First-principles data

Compound & Symmetry & Method & Result \\
\hline
CaAl$_2$O$_4$ (calcium aluminum oxide) & Fd$\bar{3}$m & DFT (r2SCAN) & net magnetization 0.00 Bohr magnetons per atom \\
Ti$_5$N$_2$ (titanium nitride) & C2/c & isotropic Eliashberg theory in r2SCAN & superconducting critical temperature T$_c$ from the isotropic Eliashberg equations 0.2 K \\